We ran DFT-r2SCAN on NaBaH₃ [I4/mcm, no. 140] and found that its atomic volume is 15.7 A^3/atom.